First-principles data

Formula  Symmetry  System  Functional  Result
Mn3Co20P6  Fm-3m  -  GGA-PBE  formation energy -0.29 eV per atom
wurtzite gallium monoarsenide  P6₃mc  uniaxial [0001] strain of +3.6%, laterally clamped  Tersoff (force field)  energy relative to the unstrained cell 10.98 meV/atom; uniaxial stress, positive in tension 4.223 GPa